DFT results

compound & case & functional & remark & result \\
\hline
Mo(110) whose terrace holds 3.6 F atoms per nm² & etch step *MoF3 + *F → MoF4(g) (the Mo is an adatom, and takes F from the terrace), surface area of 1.12 nm² per cell & r2SCAN+rVV10 & not checked against measurements; a structure isn't fully relaxed & reaction energy with the products still adsorbed 0.19 eV; reaction energy with the product kept adsorbed in its lowest-energy geometry found -0.33 eV \\
methylated amorphous SiO2 with 2.8 Si-CH3/nm² and 1.4 OH/nm² (model of SiOCH) & reaction O-H* + SiMe2(nOct)(NMe2) → O-SiMe2(nOct)* + HNMe2 (SiMe2(nOct)(NMe2) = (dimethylamino)dimethyl(octyl)silane), A = 2.90 nm² per cell & r2SCAN+rVV10 & not checked against measurements; one patch of a glass that a learned potential made; the slab may have a lower form & reaction energy before product desorption, relative to the separated reactants -1.56 eV; reaction energy to the fully separated products, referenced to the separated reactants -1.20 eV; energy required to desorb the gaseous product 0.36 eV \\
bare Ru(0001) & reaction AlMe3 → AlMe2* + Me* (AlMe3 = trimethylaluminium) at a full inhibitor layer of butanethiol (bound by BuSH → C4H9S* + ½ H2; 5.7 per nm²), 1.57 nm² cell & r2SCAN+rVV10 & not checked against measurements; the inhibitors move aside, over an unknown barrier & reaction energy before product desorption, relative to the separated reactants 0.08 eV \\
the reaction MoO2(NH2)Br* → MoO2Br* + NH2* on Mo/N-terminated β-Mo2N(001) & - & r2SCAN+rVV10//rev-vdW-DF2 & this method puts whole depositions too far uphill & reaction energy at infinite separation of the adsorbed species 0.86 eV \\
amorphous HfO2 surface bearing 6.7 OH groups per nm² & reaction O-H* + Hf(NMe2)4 → O-Hf(NMe2)3* + HNMe2 (Hf(NMe2)4 = tetrakis(dimethylamido)hafnium) at a full inhibitor layer of chlorotrimethylsilane (bound by SiMe3Cl + H* → SiC3H9* + HCl; 2.5 per nm²), less one molecule per cell,, A = 1.19 nm² per cell & ωB97M-V//r2SCAN+rVV10 & not checked against measurements; one patch of a glass that a learned potential made & reaction energy before product desorption, relative to the separated reactants -2.08 eV; reaction energy to the fully separated products, referenced to the separated reactants -1.67 eV \\
the reaction cyclo[C(CH3)(SiH2)CHCHCHCH]* → (MeCp)* + SiH2* on Sc/Si-terminated ScSi(010) (axes c < a < b) & - & optB88-vdW//rev-vdW-DF2 & not checked against measurements; the program warned about an electronic state & reaction energy at infinite separation of the adsorbed species -1.18 eV \\
formation of CH3CH2CHC* and an adsorbed hydrogen atom from CH3CH2CH2C* on silicon-terminated C49-type TiSi2(021) (Miller indices for a < c < b) & - & r2SCAN+rVV10//rev-vdW-DF2 & not checked against measurements & reaction energy at infinite separation of the adsorbed species 0.27 eV \\
Cu2O(100) with a bridging OH density of 5.6 nm⁻², as a model of the native oxide on Cu & reaction HfCl4 → HfCl3* + Cl* at a full inhibitor layer of bis(dimethylamino)dimethylsilane (bound by SiMe2(NMe2)2 + H* → SiC4H12N* + C2H7N; 1.4 per nm²), A = 1.43 nm² per cell & r2SCAN+rVV10 & not checked against measurements; in the adsorbed product the ligand only bridges to the surface & reaction energy before product desorption, relative to the separated reactants -1.56 eV \\
the reaction BN(C(CH3)(NCH3))(CH3)* → Me-amd* + B* on Ni(111) & Me-amd: N,N'-dimethylacetamidinate & r2SCAN+rVV10//rev-vdW-DF2 & not checked against measurements & reaction energy at infinite separation of the adsorbed species 1.03 eV \\
amorphous Si3N4, surface groups: 4.3 NH2/nm² + 4.3 NH/nm² & reaction [C5HF6O2]* + HfCp(NMe2)3 → NMe2* + [C5HF6O2]Hf(C5H5)(NMe2)2 (HfCp(NMe2)3 = (cyclopentadienyl)tris(dimethylamido)hafnium) at a full inhibitor layer of hexafluoroacetylacetone (enol) (bound by Hhfac + NH2* → C5HO2F6* + NH3; 1.7 per nm²), less one molecule per cell,, A = 1.16 nm² per cell & optB88-vdW//r2SCAN+rVV10 & not checked against measurements; its edge-sharing tetrahedra may be unusually reactive; one patch of a glass that a learned potential made; other bonds change too; the slab has a lower form & reaction energy before product desorption, relative to the separated reactants -1.80 eV; reaction energy to the fully separated products, referenced to the separated reactants -0.59 eV \\
otherwise H-covered Si(001)-2×1, calculated in a cell of four dimers & reaction Cl* + H* → HCl(g) (recombinative desorption) at neighbouring atoms of two dimers in one row (Si-Cl and Si-H), A = 1.18 nm² per surface cell & rev-vdW-DF2//r2SCAN+rVV10 & not checked against measurements & reaction energy including product desorption 3.10 eV; ΔEr to the adsorbed product state, prior to desorption 2.83 eV; energy of desorption of the gaseous product 0.27 eV \\
the reaction TiN* → Ti* + N* on N/Ti-terminated TiN(100) & - & rev-vdW-DF2 & this method puts whole depositions too far uphill & reaction energy at infinite separation of the adsorbed species 2.90 eV \\
dimer-reconstructed Ge(100)-(2×1) surface with each dimer atom capped by one Br & etch step (*Ge)2(*GeBr)GeBr → the surface without it + GeBr2(g) (GeBr2 leaving, with its neighbour's Br), surface area of 1.28 nm² per cell & HSE06-D3(BJ)//r2SCAN+rVV10 & r2SCAN+rVV10 missed its lab check on desorption; for the first to leave a perfect terrace & net reaction energy after product desorption 4.12 eV; ΔE_des of the gaseous product 1.07 eV \\
loss of one I atom from adsorbed SiH3I to the Co/Si-terminated CoSi(100) surface, leaving SiH3* and I* & - & RPBE//rev-vdW-DF2 & not checked against measurements & reaction energy at infinite separation of the adsorbed species -0.07 eV \\
reaction Si3H8* + Br* → SiH3SiH2SiH2* + HBr* on Si-terminated ZrSi2(021) (axes c < a < b) & - & rev-vdW-DF2 & not checked against measurements; a pose with a barely broken bond is lower & reaction energy at infinite separation of the adsorbed species 0.61 eV \\
CH2C* → CH2* + C* on Al-terminated Al3Ti(110) & - & rev-vdW-DF2 & not checked against measurements & reaction energy at infinite separation of the adsorbed species 0.65 eV \\
splitting of adsorbed NH3 into adsorbed NH2 and one hydrogen adatom on the silicon-terminated (210) face of HfSi (axis lengths b < c < a) & - & rev-vdW-DF2 & not checked against measurements & reaction energy at infinite separation of the adsorbed species 0.23 eV \\
organosilicate glass (SiCOH) with CH3/Si = 1/3 (Si30C10O55H30 model) & reaction Si-CH3 + HF → Si-F + CH4 of one molecule with one Si-CH3 bond, for one representative 1.83 Å Si–C bond, attacked Si coordinated by 3 O and 1 C, leaving C by 3 H and 1 Si, at 110°, 110° and 112° to the breaking bond & PBE0-D3(BJ) on r2SCAN+rVV10 geometries & the same calculation in r2SCAN+rVV10 missed its lab check on reaction energies; the glass is a bond-switching model & ΔE_rxn (vs. free molecule + empty glass, by-product removed to the gas phase, negative = favourable) -1.36 eV \\
loss of one Br atom from adsorbed AlBrI to the surface, forming AlI* and Br*, on Al-terminated Al3Ta(110) & - & r2SCAN+rVV10//rev-vdW-DF2 & this method puts whole depositions too far uphill; the surface itself rearranges & reaction energy at infinite separation of the adsorbed species 0.58 eV \\
loss of one H atom from adsorbed CHNH to the Si/Ti-terminated Ti5Si3(0001) surface, leaving HCN* and H* & - & optB88-vdW//rev-vdW-DF2 & not checked against measurements; the program warned about an electronic state; its magnetic state may differ from rev-vdW-DF2's & reaction energy at infinite separation of the adsorbed species -1.70 eV \\
SiCl3F* → SiCl2F* + Cl* on the Si-terminated tetragonal MoSi2(112) surface & - & r2SCAN+rVV10//rev-vdW-DF2 & not checked against measurements & reaction energy at infinite separation of the adsorbed species -1.42 eV \\
bond scission in CCCC* to give CCC* and a carbon adatom on the Ru/Si-terminated (110) facet of RuSi in its CsCl-type phase & - & rev-vdW-DF2 & not checked against measurements; the surface itself rearranges & reaction energy at infinite separation of the adsorbed species 0.10 eV \\
*CH3CC(O)CCHCHC → *CH2CC(O)CCHCHC + *H over Ir(111) & - & RPBE//rev-vdW-DF2 & not checked against measurements & reaction energy at infinite separation of the adsorbed species -0.29 eV \\
the reaction BH2N(CH3)2* → BHN(CH3)2* + H* on W(110) & - & RPBE//rev-vdW-DF2 & not checked against measurements & reaction energy at infinite separation of the adsorbed species -0.11 eV \\